We ran hybrid DFT (HSE06) on MnSb2 [I4/mcm] and found that its formation energy is 0.0 eV per atom. When YScAs2 [R-3m] is calculated with DFT-PBEsol, the formation energy is -1.5 eV per atom. When InGa$_5$NPBi$_4$ [Pmm2, #25] is calculated with MACE-MPA-0 (machine-learned potential), the formation energy is 0.0 eV per atom. When Ni$_2$CuIn [I4/mmm, #139] is calculated with DFT-PBEsol, the formation energy is -0.1 eV per atom. We ran PET-OMat-S+D3(BJ) (machine-learned potential) on Na$_2$ThP$_2$ [P-3m1, #164] and found that its formation energy is -0.9 eV per atom. We ran DFT (r2SCAN) on NbTa$_2$Ge$_2$Si$_4$ [C222, #21] and found that its formation energy is -0.4 eV per atom. We ran r2SCAN-L on LiYTe$_2$ [R-3m, #166] and found that its formation energy is -1.5 eV per atom. When TaMoCo6 [P4/mmm] is calculated with DFT (r2SCAN), the formation energy is 0.1 eV per atom. When Sr$_2$Zn$_2$Sb$_2$O [P6$_3$/mmc, #194] is calculated with AM05, the formation energy is -1.1 eV per atom. We ran rVV10 on Ca3CdF4Cl4 [Pm] and found that its formation energy is -3.0 eV per atom. We ran hybrid DFT (HSE06) on Sr$_2$PtZn [R3m, #160] (remark: doubtful: it includes the strain energy of another functional's geometry) and found that its formation energy is -0.6 eV per atom. When Ti$_6$C$_3$N$_2$ [C2/m, #12] is calculated with vdW-DF2, the formation energy is -1.2 eV per atom.